DFT results

HgP4 (P21/c), (010) surface, 13.0 Å film; r2SCAN; E_vac − E_CBM 4.40 eV
InGa2As3(11-20) (P3m1), 6.2 Å film; PET-OMat-S (machine-learned potential); E_surf 0.51 J m-2
TlAlF4 (P4/mmm), point defect O_F (1-fold site), 6.25% O; PBE; total magnetic moment per cell 1 Bohr magnetons; highest spin moment of any atom 0.384 Bohr magnetons
MgZnTe2(11-20) (P3m1), 8.9 Å film; PBE; ionization potential (IP) 5.61 eV
WMoS4 (P-6m2), point defect Nb_Mo, under +2% of biaxial strain in the (0001) plane, 1 in 4; r2SCAN (remark: doubtful: it includes the strain energy of another functional's geometry); substitutional energy -0.52 eV
MgCdZn2Si2O8 (C2/m); TPSS; computed band gap 2.53 eV
Ga2AlNP2(100) (Imm2), 3.6 Å film; PBE0@PBE; computed min. direct gap 2.676 eV
hcp Cu (P63/mmc), (10-10) surface, 13.1 Å film; SevenNet-l3i5 (machine-learned potential); E_surf 1.45 J m-2 [experimental value: Cu (fcc, Fm-3m): mean surface energy 1.7 J/m²]